| compound | symmetry | system | method | result |
|---|---|---|---|---|
| Si | Fd-3m | W on Si's site at the perfect screw dislocation, Burgers vector 1/2⟨110⟩, line along ⟨110⟩, core structure: glide set, reconstructed with a double period, one defect per 15.4 Å of line | r2SCAN meta-GGA | distance from W to its nearest atom (in the bulk, charge 0) 2.44 Å; Löwdin charge of W (in the bulk, charge 0) 0.45 e; Hirshfeld moment of W (in the bulk, charge 0) 1.46 μB; relaxation volume (in the bulk, charge 0) 6.2 Å³ |
| Ag | Fm-3m | W on Ag's site at the 1/2⟨110⟩ edge dislocation, Burgers vector 1/2⟨110⟩, line along ⟨112⟩, glide plane (111), one defect per 9.9 Å of line | DFT (PBEsol) | distance from W to its nearest atom (in the bulk) 2.83 Å; Löwdin charge of W (in the bulk) -0.36 e |